compound  space group  system  functional  remark  surface energy per unit area [J m-2]
tetragonal TiTa₂Ge₂  P4/mbm, No. 127  (100) facet, 10.1 Å thick layer  r²SCAN+SOC  doubtful: it includes the strain energy of another functional's geometry  2.5